DFT results

Within DFT-PBE, C15 LaPt2 is found to have a net magnetic moment μ of 0.00 μ_B/atom. Within r²SCAN+rVV10, Ba2Cu2ThTe5 (space group C2/m) is found to have a net magnetic moment μ of 0.00 μ_B/atom. Within DFT-r2SCAN, Ni13Sn3Te2 (space group I4/mmm) is found to have a net magnetic moment μ of 0.00 μ_B/atom. ZrIr4AuAl2 (space group P4/mmm) was studied in DFT-r2SCAN, where its net magnetic moment μ equals 0.00 μ_B/atom.